Computed values

Task: estimate the r2SCAN+U result for MgFe2Cr3O8 (space group Cm, monoclinic).
Answer: elastic constant (C11) 284 GPa, elastic constant (C12) 134 GPa, elastic constant (C13) 129 GPa, elastic constant (C22) 307 GPa, elastic constant (C23) 123 GPa and elastic constant (C33) 312 GPa

Task: estimate the DFT-r2SCAN result for ZrPt2Cu2 (space group C2/m, monoclinic).
Answer: elastic constant (C46) -13.4 GPa

Q: What does DFT-r2SCAN give for LuHO (space group F-43m, cubic)?
A: The mean electron mass is 0.62 m_e.

Q: What does r2SCAN+rVV10 shifted to the HSE06 gap give for FeCH3PO3·H2O (space group P21, monoclinic)?
A: The refractive index at long wavelengths is 1.56, the electronic permittivity is 2.45, the refractive index at 589 nm is 1.58, the birefringence at long wavelengths is 0.033, the birefringence at 589 nm is 0.035 and the Abbe number is 72.

Task: estimate the DFT-r2SCAN result for Ti2Fe2Co2InGa (space group P-4m2, tetragonal).
Answer: wavelength (dip in reflectance) 650 nm and reflectance (dip in reflectance) 45 %

Task: estimate the DFT-r2SCAN result for RbPdCr2O8 (space group P-3, trigonal).
Answer: computed band gap 0.58 eV

Task: estimate the r2SCAN+U result for Ba6Mn5O15 (space group R32, rhombohedral).
Answer: largest spin moment within a sphere 4.19 μB

Task: estimate the DFT-r2SCAN result for Sr3V2H2O5 (space group Immm, orthorhombic).
Answer: electron density of states mass 2.1 m_e, effective density of conduction states at 300 K 7.4e+19 per cm³, distance to the next conduction band of its spin 0.60 eV, hole mass 3.7 m_e, hole density of states mass 11 m_e and effective density of valence states at 300 K 8.9e+20 per cm³